DFT-PBEsol gives cassiterite (tin dioxide) an average electron effective mass of 0.16 m_e. In experiments on it, the electron mass is 0.3 m_e (density-of-states).